Formula, Space group, Case, Theory, Result
PbAuNi₂, #225, -, SCAN, average DOS within approximately ±0.2 eV of the Fermi level 0.573 states/eV per atom; average Fermi velocity 6.267 10⁵ m/s
CrC (chromium monocarbide), #187, on the lattice of MoC, DFT-PBE, average DOS within approximately ±0.2 eV of the Fermi level 0.472 states/eV per atom; average Fermi velocity 2.748 10⁵ m/s; maximum local spin moment 0.000 Bohr magnetons